gaseous BaH, name: barium monohydride; binary-encounter-Bethe (BEB) theory on G0W0 levels//ωB97X-D3(BJ) (remark: not checked against measurements; too low, as an outer core shell is left out); electron-impact ionization rate constant (Maxwellian EEDF, T$_{e}$ = 2 eV) 7.3e-15 m³/s; electron-impact ionization rate constant (Maxwellian EEDF, T$_{e}$ = 3 eV) 2.2e-14 m³/s; electron-impact ionization rate constant (Maxwellian EEDF, T$_{e}$ = 5 eV) 6e-14 m³/s; electron-impact ionization rate constant (Maxwellian EEDF, T$_{e}$ = 10 eV) 1.4e-13 m³/s
gas-phase dissociative ionization e⁻ + WHEt5 → WEt5⁺ + H + 2 e⁻; r2SCAN-D4//ωB97X-D3(BJ) (remark: not checked against measurements); thermodynamic threshold (T = 0 K) 7.98 eV
the reaction SiH3N(CH3)2* → SiH2N(CH3)2* + H* on Si-terminated CoSi2(111) precovered with 1.8 PF3 per nm², 1.12 nm² cell; RPBE//rev-vdW-DF2 (remark: the clean surface was searched harder than the layer; the clean surface's value is doubtful); coverage-induced shift of the transition-state energy from its clean-surface value, both relative to the gas phase 0.22 eV
Re (P6$_{3}$/mmc), free-standing (10$\bar{1}$0) nanofilm (thickness 1.91 nm), 16-atomic-layer slab, Re termination on both sides, each cut 0.80 Å above the adjacent layer, 300 K, current ∥ [1$\bar{2}$10]; PBEsol on rescaled r2SCAN geometries (remark: not checked against measurements); ballistic Landauer conductance per unit width at μ − E$_{F}$ = -0.2 eV 26.8 G₀/nm; ballistic Landauer conductance per unit width at μ − E$_{F}$ = -0.1 eV 26.5 G₀/nm; ballistic Landauer conductance per unit width at μ − E$_{F}$ = +0.1 eV 26.2 G₀/nm; ballistic Landauer conductance per unit width at μ − E$_{F}$ = +0.2 eV 26.6 G₀/nm
amorphous indium gallium oxide with an atomic In:Ga ratio of 1:5, H atom (neighbours Ga at 1.72 Å (which has 3 O), In at 1.96 Å (5 O); nearest O at 2.59 and 2.69 Å) at an O vacancy holding one H (charge -1; as H on metal; the missing O was bonded to 1 In and 2 Ga; nearest metals In at 1.9 Å, Ga at 2.0 Å, Ga at 2.8 Å, Ga at 3.5 Å and Ga at 3.6 Å); LAK on r2SCAN geometries (remark: such values missed their lab check, which had only other elements; a learned potential made the glass; it may ionize in a larger cell; metals trap two of the electrons, and in HSE06 such forms are almost never as stable as charge +1); electric quadrupole coupling constant C_Q of the ²H nucleus 0.072 MHz; quadrupole asymmetry parameter η 0.09
gas-phase oxidative addition Rh[MeNC(Me)NMe](CO)$_{2}$ + Cl$_{2}$ → Rh[MeNC(Me)NMe]Cl$_{2}$(CO)$_{2}$, Me-amd: N,N'-dimethylacetamidinate; PW6B95-D3(BJ)//ωB97X-D3(BJ) (remark: the same calculation in ωB97M-V missed its lab check on transition metals' reaction enthalpies; a species has a lower, rearranged form; the path may end in a higher isomer of the product); enthalpy of reaction at 298 K -201.1 kJ/mol
near-interface N dangling bond back-bonded to two Ga and one Al for Si$_{3}$N$_{4}$ on polar Al$_{0.25}$Ga$_{0.75}$N faces, 0.9 Å into the Al0.25Ga0.75N from interface 2, the N face, (000-1), of Al0.25Ga0.75N against Si3N4, total charge 0, reaction: N-H + H′2 → N-H′ + HH′; HISS + transition-state theory with a kT/h prefactor (remark: one path at one site in one model; not checked against measurements); log10 of the forward rate constant (s⁻¹) from the ZPE-corrected barrier at 125 °C -14.6; log10 of the forward rate constant (s⁻¹) from the ZPE-corrected barrier at 400 °C -3.2; log10(k$_{rev}$/s⁻¹) with zero-point energy correction at 125 °C -14.6; log10(k$_{rev}$/s⁻¹) with zero-point energy correction at 400 °C -3.1
fluorinated anatase TiO2(101), with 5.2 terminal F and 5.2 bridging F per nm², after adsorbing 1.7 HF per nm², removal of one surface atom as TiF4(g), 1.16 nm² cell; HSE06//r2SCAN+rVV10 (remark: not checked against measurements; a rebuilt layer, which a real surface needn't reach; an upper bound); minimum removal energy over the sites sampled, any ligands coming from the surface 1.01 eV
Ru(0001) with 1 ML of H in fcc sites, C atom (in a molecule with no bond to the surface; bonded to H, 2 C and Hf; one of 5 alike) of intact adsorbed HfCp(NMe2)3, adsorbate coverage of 0.99 per nm²; r2SCAN ΔSCF on r2SCAN+rVV10 geometries (remark: not checked against measurements; at best metastable, as a reacted form is lower; the hole is probably overscreened in this small cell; a charge-transfer final state, so the main line may lie higher); core-level C 1s binding-energy shift (relative to C bonded to H, 2 C and Hf in gaseous HfCp(NMe2)3, after adding the adsorbate-free surface's work function) -0.31 eV; final-state (screening) part of the C 1s shift (relative to C bonded to H, 2 C and Hf in gaseous HfCp(NMe2)3, after adding the adsorbate-free surface's work function) -1.06 eV
short-circuited TiN(111)/Hf$_{0.5}$Zr$_{0.5}$O$_{2}$(001)/TiN(111) capacitor with a polar Pca2_1 film and Ti-terminated electrodes, 8 cation planes thick, ordered alloy, rock-salt TiN strained to fit the film, abrupt single-domain model, polarization counted from cubic fluorite, with 1/2 O added and 1/2 H added for each outermost cation at its top interface, polarized away from the top interface; LDA on r2SCAN+rVV10 geometries (remark: not checked against measurements; the film became distorted at an interface); out-of-plane electric field E$_{z}$ inside the film (negative if antiparallel to P) -2.1 MV/cm
the reaction H2O* + O* → 2 OH* on Ir(100); harmonic transition-state theory on r2SCAN+rVV10//rev-vdW-DF2 (remark: the same calculation in rev-vdW-DF2 missed its lab check on barriers; a lower minimum than the products' lies just after the saddle); 300 °C reverse rate constant per site at unit coverages, log10(k/s⁻¹) 9.7
clean β-Mo$_{2}$N (001) surface, ordered monolayer of the carboxylic acid C13H26O2 (R-COOH → RCOO* + ½ H2, R = dodecyl), molecular coverage 5.54 nm⁻², 1 per periodic cell; rev-vdW-DF2 (remark: not checked against measurements; r2SCAN+rVV10's magnetism here may be an artefact; the uncoated surface has a lower, rebuilt form); grafting energy per molecule from the vapour onto the ungrafted surface (favourable when negative) -3.32 eV; grafting energy per unit area from the vapour onto the ungrafted surface (negative = favourable) -18.4 eV/nm²
gas-phase dissociation Te(NHMe)(NEtMe) → Te(NHMe) + NEtMe; r2SCAN-D4//ωB97X-D3(BJ) (remark: not checked against measurements); ΔE$_{diss}$(0 K) 1.52 eV
a-Al$_{2}$O$_{3}$/a-Si$_{3}$N$_{4}$ interface with a nearby nitrogen vacancy, depth 1.2 Å in a-Si$_{3}$N$_{4}$ from interface 2, site with 3 Si bonds, Fermi level at the a-Si$_{3}$N$_{4}$ valence-band maximum, referenced to N$_{2}$ molecules; HSE06 (remark: one site in one model; the defect moves or rebonds away from this site; not checked against measurements); defect formation energy in charge state +1 2.33 eV; defect formation energy in charge state 0 4.78 eV
amorphous indium gallium oxide with an atomic In:Ga ratio of 1:1, Ga atom (bonded to 4 O; to 5 O without the defect; 3.67 Å from the defect) at an O vacancy holding one H (charge +1; as H on metal; the missing O was bonded to 3 In and 1 Ga; nearest metals In at 2.5 Å, In at 2.5 Å, In at 2.7 Å, Ga at 2.7 Å and In at 3.0 Å); LAK on r2SCAN geometries (remark: such values missed their lab check; a learned potential made the glass; includes a lasting rearrangement of the glass; the sign means little, as η is near 1); nuclear quadrupole coupling constant C_Q of ⁷¹Ga -16.2 MHz
monoclinic ZrO$_{2}$, Pd-for-Zr substitution, charge +2, spin 1, about C1 symmetry, nucleus: O with 1 Pd at 1.99 Å and 2 Zr at 2.33 to 2.45 Å, with the most spin; HSE06 (remark: a lower, rearranged state exists); atomic p spin population ρ$_{p}$ (PAW sphere) 0.721 electrons